Within SCAN+rVV10, Rb₂SrSnTe₄ (001) (#121) (19.9 Å thin film) (remark: doubtful: it includes the strain energy of another functional's geometry) is found to have a surface energy per unit area of 0.5 J m⁻².
Within PBEsol, Sr₃CaO₁₂ (#5) is found to have an enthalpy of formation of -1.5 eV/atom.
A neutral Se vacancy (site 2 of 3) in Ta2Se3Te (P-6m2) (36-atom cell) was studied in r²SCAN+D3(BJ), where its DOS within ~0.4 eV of EF equals 0.636 states/eV per atom.
Within evGW0@r²SCAN, K₂PdCdHgCl₈ (#8) is found to have a calculated electronic band gap of 4.7 eV.